Computed values

DFT-PBEsol gives Pb₃S₂Se (P3̄m1) a lowest optical phonon at the zone centre (negative if imaginary) of 45.62 cm⁻¹.